First-principles data

rev-vdW-DF2 run on CH3 adsorbed on the Si-terminated NbSi2(10-12) surface precovered with 13.7 Si atoms/nm², supercell area of 1.53 nm² (remark: this method missed its lab check on clean surfaces; the surface itself rearranges; the layer rearranges into a higher form than its reference, and a lower one may exist; the layer has a lower arrangement that the search missed) finished: adsorption energy E_ads (negative = bound) = -2.82 eV, coverage-induced change in adsorption energy from the clean surface (positive if weaker) = -0.27 eV
r2SCAN+rVV10 in VASP run on CH4/H(1 ML, fcc)/Co(0001), adsorbed without dissociation, 1.19/nm² (remark: not checked against measurements) finished: adsorption energy (negative if bound) = -0.15 eV
HSE06-D3//r2SCAN+rVV10 run on W(NtBu)2(NMe2)2 adsorbed on amorphous Al2O3 with 7.2 F per nm², adsorbed without dissociation, 0.45/nm² (remark: not checked against measurements; one small patch, and a learned potential made the glass; the surface is metastable, as it has a lower form) finished: adsorption energy (negative if bound) = -2.26 eV
RPBE//rev-vdW-DF2 run on SiHCl3* on Si-terminated PtSi(011) (b < a < c) at a preadsorbed Pt coverage of 17.7 nm⁻², supercell area of 1.58 nm² (remark: the same calculation in rev-vdW-DF2 missed its lab check on clean surfaces; an adsorbed state may be short-lived; it may split as it lands) finished: adsorption energy E_ads (negative = bound) = 0.31 eV
r2SCAN+rVV10 run on acetylacetone (enol) adsorbed on AlN(10-10), with one F on each top Al and one H on each top N, adsorbed without dissociation, 1.08/nm² (remark: not checked against measurements) finished: adsorption energy (negative if bound) = -0.81 eV
RPBE//rev-vdW-DF2 run on SiCl4 adsorbed on Ru/Si-terminated CsCl-type RuSi(110) precovered with 2.1 tmm per nm², 0.97 nm² cell, tmm: trimethylenemethane (remark: the same calculation in rev-vdW-DF2 missed its lab check on clean surfaces) finished: adsorption energy E_ads (negative = bound) = 0.24 eV, coverage-induced change in adsorption energy from the clean surface (positive if weaker) = -0.16 eV
rev-vdW-DF2//r2SCAN+rVV10 run on Hf(NEtMe)4 adsorbed on fluorinated bixbyite Y2O3(111), with 3.1 bridging F per nm², adsorbed without dissociation, 0.52/nm² (remark: not checked against measurements) finished: adsorption energy (negative if bound) = -1.66 eV
optB88-vdW//rev-vdW-DF2 run on CH3C(O)CHCCH2 adsorbed on Al/Cu-terminated η2-CuAl(001) (axes b < c < a) (remark: the same calculation in rev-vdW-DF2 missed its lab check) finished: adsorption energy E_ads (negative = bound) = -3.45 eV, ΔEf (vs. CH4(g), H2O(g), H2(g)) = 3.70 eV
r2SCAN+rVV10//rev-vdW-DF2 run on SiCl4 adsorbed on Si-terminated MnP-type RhSi(011) (axes b < a < c) precovered with 3.8 PF3 per nm², supercell area of 1.58 nm² (remark: the same calculation in rev-vdW-DF2 missed its lab check on clean surfaces) finished: adsorption energy E_ads (negative = bound) = -0.50 eV, coverage-induced change in adsorption energy from the clean surface (positive if weaker) = 0.01 eV
rev-vdW-DF2 run on CH3I adsorbed on Si-terminated HfSi(210) (axes b < c < a) (remark: this method missed its lab check) finished: adsorption energy E_ads (negative = bound) = -0.99 eV, ΔEf (vs. CH4(g), HI(g), H2(g)) = -0.33 eV
rev-vdW-DF2 run on H2/Al-terminated Al3Ti(110) with an Cl precoverage of 11.4 nm⁻², supercell area of 1.4 nm² (remark: this method missed its lab check on clean surfaces; the surface itself rearranges; an adsorbed state may be short-lived; the layer has a lower arrangement that the search missed; may include a further rebuilding of the surface) finished: adsorption energy E_ads (negative = bound) = -0.07 eV, coverage-induced change in adsorption energy from the clean surface (positive if weaker) = -0.02 eV
ωB97M-V//r2SCAN+rVV10 run on SiH2I2/chlorinated rutile-TiO2(110) (Cl_t 2.6 nm⁻², Cl_br 2.6 nm⁻²), adsorbed without dissociation, 0.87/nm² (remark: not checked against measurements; depends on the slab's thickness) finished: adsorption energy (negative if bound) = -0.93 eV
RPBE//rev-vdW-DF2 run on SiHCl3 adsorbate on the Si termination of NiSi2(111) with an existing PF3 adlayer (1.7 PF3 nm⁻²), supercell area of 1.15 nm² (remark: the same calculation in rev-vdW-DF2 missed its lab check on clean surfaces) finished: adsorption energy E_ads (negative = bound) = 0.22 eV, coverage-induced change in adsorption energy from the clean surface (positive if weaker) = -0.01 eV
rev-vdW-DF2 run on Si2H6 adsorbed on Si-terminated tetragonal WSi2(112) precovered with 9.6 CO per nm², 1.24 nm² cell (remark: this method missed its lab check on clean surfaces; the surface itself rearranges; the layer rearranges into a lower form than its reference; an adsorbed state may be short-lived; the layer has a lower arrangement that the search missed; the search may have missed a lower arrangement of the layer; may include a further rebuilding of the surface; the layer is metastable) finished: adsorption energy E_ads (negative = bound) = -0.41 eV, coverage-induced change in adsorption energy from the clean surface (positive if weaker) = -0.02 eV
optB88-vdW//rev-vdW-DF2 run on CH3OH on CH2CHCH2-precovered Mo(321) (2.7 CH2CHCH2/nm²), supercell area of 1.11 nm² (remark: the same calculation in rev-vdW-DF2 missed its lab check on clean surfaces) finished: adsorption energy E_ads (negative = bound) = -0.77 eV, coverage-induced change in adsorption energy from the clean surface (positive if weaker) = 0.27 eV
rev-vdW-DF2 run on CH3 on O-precovered Rh(111) (11.9 O/nm²), supercell area of 1.01 nm² (remark: this method missed its lab check on clean surfaces) finished: adsorption energy E_ads (negative = bound) = -1.88 eV, coverage-induced change in adsorption energy from the clean surface (positive if weaker) = 0.25 eV
RPBE-D3//r2SCAN+rVV10 run on SF4 adsorbed on bare monoclinic HfO2(-111), coverage 0.76 per nm², intact (remark: not checked against measurements; at best metastable, as a reacted form is lower in r2SCAN+rVV10) finished: adsorption energy (negative if bound) = -0.53 eV
HSE06-D3//r2SCAN+rVV10 run on SiMe3Cl adsorbed on InP(100)-(2×2), ending in P dimers with one H each, adsorbed without dissociation, 0.72/nm² (remark: not checked against measurements) finished: adsorption energy (negative if bound) = -0.71 eV
rev-vdW-DF2//r2SCAN+rVV10 run on TaF5 adsorption on Si(100)-2×1 with a single Cl on each atom of every dimer, adsorbed without dissociation, 0.85/nm² (remark: not checked against measurements; counts from the monomer, though the vapour can be largely dimers; at best metastable, as a reacted form is lower in r2SCAN+rVV10) finished: adsorption energy (negative if bound) = -0.21 eV
rev-vdW-DF2 run on O2 on unpassivated, bare Ru(10-10), adsorbed without dissociation, 1.09/nm² (remark: the same calculation in r2SCAN+rVV10 missed its lab check; at best metastable, as a reacted form is lower in r2SCAN+rVV10) finished: adsorption energy (negative if bound) = -2.13 eV
RPBE//rev-vdW-DF2 run on Co(iPr-dad)2 adsorbed on Co/Si-terminated CoSi2(110), iPr-dad: 1,4-diisopropyl-1,4-diazabutadiene (remark: the same calculation in rev-vdW-DF2 missed its lab check) finished: adsorption energy E_ads (negative = bound) = 0.46 eV, formation energy w.r.t. Co(s) + CH4(g) + NH3(g) + H2(g) = 20.08 eV
ωB97M-V//r2SCAN+rVV10 run on HBr adsorbed on zinc-blende ZnS(110), with one H2S for each top Zn, a third of them split into SH and H, adsorbed without dissociation, 0.82/nm² (remark: not checked against measurements; at best metastable, as a reacted form is lower in r2SCAN+rVV10) finished: adsorption energy (negative if bound) = -0.32 eV
rev-vdW-DF2//r2SCAN+rVV10 run on ZrCp(NMe2)3 adsorbed on bare β-Si3N4(0001), adsorbed without dissociation, 0.67/nm² (remark: not checked against measurements; partly dissociated, with a bond stretched by over 18%; the surface is metastable, as it has a lower form) finished: adsorption energy (negative if bound) = -6.99 eV
rev-vdW-DF2 run on AlH(CH3)2 adsorbed on the F-precovered (9.8 nm⁻²), Al/Ir-terminated IrAl(110) surface, supercell area of 1.02 nm² (remark: this method missed its lab check on clean surfaces; the surface itself rearranges; the layer rearranges into a higher form than its reference, and a lower one may exist; an adsorbed state may be short-lived; it may split as it lands; the layer has a lower arrangement that the search missed; the search may have missed a lower arrangement of the layer; may include a further rebuilding of the surface) finished: adsorption energy E_ads (negative = bound) = -4.08 eV